SnSiO4 (P2), neutral O vacancy (site 4 of 6), 36-atom cell, from the pure elements / SevenNet-0+D3(BJ) (machine-learned potential) / formation energy: 2.8 eV
spinel Sn3N4 (Fd-3m), neutral Sn vacancy (4-fold site), 28-atom cell, Sn-rich / PET-OMat-S (machine-learned potential) / formation energy: 7.4 eV
hexagonal Nb5Si3, neutral V_Nb (15-fold site), 32-atom simulation cell, Nb-rich chemical potentials / PET-OMAD-S (machine-learned potential) / formation energy: 3.1 eV
LuSH (P4/nmm), neutral H interstitial, 24-atom cell, from the pure elements / RPBE (remark: doubtful: it includes the strain energy of another functional's geometry) / formation energy: 2.3 eV
AlBN2 (P-4m2, No. 115), neutral V_Al, pure-element reservoirs, 32-atom supercell / SCAN (remark: doubtful: it includes the strain energy of another functional's geometry) / formation energy: 7.0 eV
Ga3AlPAs3 (R3m), neutral P-on-As antisite (next to 1 Al and 3 Ga), 32-atom cell, from the pure elements / r2SCAN+D3(BJ) (remark: doubtful: it includes the strain energy of another functional's geometry) / formation energy: -0.1 eV
CaInAl2As (P3m1), neutral As-on-Ca antisite, 30-atom cell, from the pure elements / PBE / formation energy: 2.6 eV
face-centered cubic Rh, neutral B_i, pure-element reservoirs, 27-atom supercell / optB88-vdW (remark: doubtful: it includes the strain energy of another functional's geometry) / formation energy: 0.4 eV
MoS3SeTi (P3m1, No. 156), neutral V_Se, pure-element reservoirs, 24-atom supercell / PET-MAD-S 1.6 (machine-learned potential) (remark: doubtful: it includes the strain energy of another functional's geometry) / formation energy: 1.3 eV
Al2GaSb3 (P3m1, No. 156), neutral V_Ga (site 2 of 2), pure-element reservoirs, 36-atom supercell / PBEsol (remark: doubtful) / formation energy: 2.1 eV
merenskyite (PdTe2), neutral H_i, 27-atom simulation cell, Pd-rich chemical potentials / PBE (remark: doubtful: it includes the strain energy of another functional's geometry) / formation energy: 1.1 eV
ordered In0.5GaAl0.5O3 (R3, No. 146), neutral In_Al, pure-element reservoirs, 40-atom supercell / PET-OMat-S (machine-learned potential) / formation energy: 4.1 eV
LaSbTe (P4/nmm, No. 129), neutral V_Sb, pure-element reservoirs, 24-atom supercell / r2SCAN (remark: doubtful) / formation energy: 1.4 eV
As2Se3V3 (P31m, No. 157), neutral vanadium on the As site, pure-element reservoirs, 24-atom supercell / PBEsol (remark: doubtful) / formation energy: 0.0 eV
Ba3HfO9Zr2 (P2/m, No. 10), neutral V_O (site 1 of 4), pure-element reservoirs, 30-atom supercell / PBEsol / formation energy: 6.8 eV
Ag3Sb (Pmmn, No. 59), neutral Ag_i, 32-atom simulation cell, Ag-rich chemical potentials / revPBE+D3(BJ) (remark: doubtful: it includes the strain energy of another functional's geometry) / formation energy: 1.4 eV
ordered Sn0.2Si0.8C (R3m, No. 160), neutral V_C (site 2 of 5), pure-element reservoirs, 30-atom supercell / r2SCAN / formation energy: 5.3 eV
Sc2GaAlO6 (R3), neutral Al interstitial, 40-atom cell, from the pure elements / SevenNet-0 (machine-learned potential) / formation energy: 2.9 eV
SnSi5C6 (P3m1), neutral Si vacancy (site 2 of 5), 48-atom cell, from the pure elements / PET-OMat-S (machine-learned potential) / formation energy: 6.6 eV
Hg2Te3Zn (C2, No. 5), neutral Zn_Te (2-fold site), pure-element reservoirs, 24-atom supercell / MACE-MPA-0 (machine-learned potential) / formation energy: 1.1 eV
MgNiTi2O6 (R3), neutral Ti-on-Ni antisite, 40-atom cell, from the pure elements / PBEsol / formation energy: -4.7 eV
α-cristobalite O2Si, neutral H_i, 24-atom simulation cell, O-rich chemical potentials / revPBE (remark: doubtful: it includes the strain energy of another functional's geometry) / formation energy: 2.4 eV
PPt5Zn (P4/mmm, No. 123), neutral Zn_Pt (12-fold site), pure-element reservoirs, 28-atom supercell / PET-MAD-S 1.6 (machine-learned potential) / formation energy: -0.2 eV
MoSi6W2 (C222, No. 21), neutral V_Mo, pure-element reservoirs, 36-atom supercell / PBEsol (remark: doubtful: it includes the strain energy of another functional's geometry) / formation energy: 2.9 eV
galena (PbS), neutral V_Pb, 32-atom simulation cell, Pb-rich chemical potentials / PBE (remark: doubtful: it includes the strain energy of another functional's geometry) / formation energy: 2.3 eV
ordered W0.5Mo0.5S2 (P-3m1, No. 164), neutral S_i, pure-element reservoirs, 48-atom supercell / r2SCAN+rVV10 (remark: doubtful: it includes the strain energy of another functional's geometry) / formation energy: 2.8 eV
MgScB4 (Pmmm), neutral Mg vacancy, 24-atom cell, from the pure elements / PBE (remark: doubtful: it includes the strain energy of another functional's geometry) / formation energy: 2.6 eV
CuSbSr (P63/mmc, No. 194), neutral V_Sb, pure-element reservoirs, 24-atom supercell / r2SCAN / formation energy: 4.0 eV
AsB2Sb (R3m, No. 160), neutral B_i, pure-element reservoirs, 28-atom supercell / SevenNet-0 (machine-learned potential) / formation energy: 1.5 eV
Zr2CN (P4/nmm), neutral C interstitial, 32-atom cell, from the pure elements / LDA (remark: doubtful: it includes the strain energy of another functional's geometry) / formation energy: 4.1 eV
ZrTaC2 (R-3m), neutral Zr vacancy, 28-atom cell, from the pure elements / PBEsol / formation energy: 6.6 eV
ordered W0.75Mo0.25S1.75Se0.25 (P3m1, No. 156), neutral V_S (site 7 of 7), pure-element reservoirs, 48-atom supercell / PBE+D3(BJ) / formation energy: 3.4 eV